Calculated properties

[RPBE//rev-vdW-DF2] the reaction Ru(tmm)(CO)2* → Ru(CO)2* + tmm* on Ru(0001) precovered with 9.8 O per nm², 1.02 nm² cell, tmm: trimethylenemethane (remark: this method puts whole depositions too far uphill): ΔE of reaction with adsorbates at infinite separation = -0.29 eV
[optB88-vdW//rev-vdW-DF2] the reaction Mo(CH2CHCH2)Cp(CO)2* + O* → Mo(CH2CCH2)Cp(CO)2* + OH* on Mo(111) (remark: this method puts whole depositions too far uphill): ΔE of reaction with adsorbates at infinite separation = -0.90 eV
[HSE06-D3(BJ)//r²SCAN+rVV10] α-cristobalite SiO2(101) surface with a single-silanol density of 4.9 nm⁻², reaction O-Si(OEt)3* → O-Si(OH)(OEt)2* + CH2=CH2 (alkene elimination; following O-H* + Si(OEt)4 → O-Si(OEt)3* + EtOH; the grafted Si is bonded to one O of the surface), lateral cell area of 1.63 nm² (remark: not checked against measurements): reaction energy to the separated products = 1.05 eV, ΔE_rxn (separated products, best site found) = 0.92 eV, ΔE(ads. products), pre-desorption reaction energy = 0.68 eV, product desorption energy = 0.38 eV
[optB88-vdW//rev-vdW-DF2] the reaction acac* + O* → CH3C(O)CHC(CH2)O* + OH* on Rh(211), acac: acetylacetonate (remark: not checked against measurements): ΔE of reaction with adsorbates at infinite separation = -0.28 eV